1. La2IBr5 (Cm): SevenNet-l3i5+D3(BJ) (machine-learned potential) VRH shear modulus G 12.12 GPa, polycrystalline Young's modulus (Hill) 30.71 GPa, maximum zone-centre vibrational frequency of the computational cell 154.2 1/cm, formation energy referenced to the Cmcm phases of LaI3 and LaBr3 8.224 meV per atom, Voigt-Reuss-Hill Poisson ratio ν_VRH 0.267